According to r2SCAN, Pb4SnSe2Te3 (R3m) (remark: without LO-TO splitting) has a highest-frequency Γ mode without LO–TO splitting of 139 cm-1.
At the PET-OMat-S (machine-learned potential) level, BeCdGe2Bi4 (No. 82) (remark: without LO-TO splitting) shows a highest-frequency Γ mode without LO–TO splitting of 394 cm-1.
At the PET-MAD-S 1.6 (machine-learned potential) level, SnGe12Si3 (P3m1) (-3% biaxial strain in the (0001) plane) (remark: without LO-TO splitting) shows a highest-frequency Γ mode without LO–TO splitting of 413 cm-1.
At the r2SCAN level, AuAg2 (No. 12) (-1.5% biaxial strain in the (001) plane) (remark: without LO-TO splitting) shows a highest-frequency Γ mode without LO–TO splitting of 164 cm-1.
At the HSE06 level, In3AlAs4 (No. 156) (-0.75% biaxial strain in the (0001) plane) (remark: without LO-TO splitting) shows a highest-frequency Γ mode without LO–TO splitting of 358 cm-1.
At the r2SCAN level, NiPt (No. 166) (on the lattice of RuPt) (remark: without LO-TO splitting) shows a highest-frequency Γ mode without LO–TO splitting of 218 cm-1.
According to EAM (force field), D022 TaNi3 (No. 139) (-3.6% biaxial strain in the (001) plane) (remark: without LO-TO splitting) has a highest-frequency Γ mode without LO–TO splitting of 304 cm-1.
According to HSE06+D3(BJ), Y2S2BrI (No. 25) (on the lattice of Sc2S2BrI) (remark: without LO-TO splitting) has a highest-frequency Γ mode without LO–TO splitting of 417 cm-1.
At the r2SCAN level, InBNP (P3m1) (at 2.5 GPa) (remark: without LO-TO splitting) shows a highest-frequency Γ mode without LO–TO splitting of 931 cm-1.
According to HSE06, Cr3Si-type Nb3Rh (-1% uniaxial strain along [110]) (remark: without LO-TO splitting) has a highest-frequency Γ mode without LO–TO splitting of 329 cm-1.
According to r2SCAN, Ta4RhCu (No. 65) (remark: without LO-TO splitting) has a highest-frequency Γ mode without LO–TO splitting of 179 cm-1.
At the PET-OMAD-S (machine-learned potential) level, RbLiGa2S4 (No. 82) (+3% biaxial strain in the (100) plane) (remark: without LO-TO splitting) shows a highest-frequency Γ mode without LO–TO splitting of 355 cm-1.
At the HISS level, SrPdAl3 (No. 107) (remark: without LO-TO splitting) shows a highest-frequency Γ mode without LO–TO splitting of 289 cm-1.
According to r2SCAN, epsilon-Hf3N2 (remark: without LO-TO splitting) has a highest-frequency Γ mode without LO–TO splitting of 520 cm-1.
At the PET-OMat-S (machine-learned potential) level, Pd2InCu3 (No. 123) (remark: without LO-TO splitting) shows a highest-frequency Γ mode without LO–TO splitting of 193 cm-1.
At the r2SCAN level, Ag2AsS3 (No. 44) (-3% biaxial strain in the (100) plane) (remark: without LO-TO splitting) shows a highest-frequency Γ mode without LO–TO splitting of 384 cm-1.
According to PBEsol, Sc3MgAg2 (No. 123) (remark: without LO-TO splitting) has a highest-frequency Γ mode without LO–TO splitting of 261 cm-1.
At the r2SCAN level, PbGeTe4 (No. 97) (remark: without LO-TO splitting) shows a highest-frequency Γ mode without LO–TO splitting of 177 cm-1.
According to HSE06, LuPb (No. 63) (on the lattice of ScPb) (remark: without LO-TO splitting) has a highest-frequency Γ mode without LO–TO splitting of 149 cm-1.
At the PBEsol level, LaInSe3 (No. 62) (remark: without LO-TO splitting) shows a highest-frequency Γ mode without LO–TO splitting of 202 cm-1.
According to r2SCAN, MgAg2SnSSe3 (No. 8) (remark: without LO-TO splitting) has a highest-frequency Γ mode without LO–TO splitting of 321 cm-1.
According to HSE06, Hf2WPd (No. 123) (+3% uniaxial strain along [110]) (remark: without LO-TO splitting) has a highest-frequency Γ mode without LO–TO splitting of 167 cm-1.
According to MACE-MPA-0 (machine-learned potential), Cd4S3Se (No. 139) (-1% uniaxial strain along [100]) (remark: without LO-TO splitting) has a highest-frequency Γ mode without LO–TO splitting of 231 cm-1.
According to PBEsol, Ba4SiGeO8 (No. 31) (remark: without LO-TO splitting) has a highest-frequency Γ mode without LO–TO splitting of 889 cm-1.
At the r2SCAN level, Sn2TaNbO7 (No. 8) (+3% uniaxial strain along [001], other dimensions held) (remark: without LO-TO splitting) shows a highest-frequency Γ mode without LO–TO splitting of 835 cm-1.
According to HSE06, SrCaCd2 (No. 225) (on the lattice of SrCaAg2) (remark: without LO-TO splitting) has a highest-frequency Γ mode without LO–TO splitting of 167 cm-1.
According to GFN1-xTB (tight binding), Ga3AlSbAs3 (No. 25) (remark: without LO-TO splitting) has a highest-frequency Γ mode without LO–TO splitting of 352 cm-1.
At the PBEsol level, HfCo2Cu (No. 123) (remark: without LO-TO splitting) shows a highest-frequency Γ mode without LO–TO splitting of 253 cm-1.
At the PBEsol level, Cd3Al2Te6 (No. 146) (remark: without LO-TO splitting) shows a highest-frequency Γ mode without LO–TO splitting of 299 cm-1.
At the PET-OMat-S (machine-learned potential) level, Cu2HfAs2 (No. 164) (remark: without LO-TO splitting) shows a highest-frequency Γ mode without LO–TO splitting of 221 cm-1.
According to PBEsol, CaSiN2 (calcium silicon nitride) (No. 122) (remark: without LO-TO splitting) has a highest-frequency Γ mode without LO–TO splitting of 899 cm-1.
According to rVV10, Sn2PtS3Se3 (No. 156) (-1.2% uniaxial strain along [0001]) (remark: without LO-TO splitting) has a highest-frequency Γ mode without LO–TO splitting of 300 cm-1.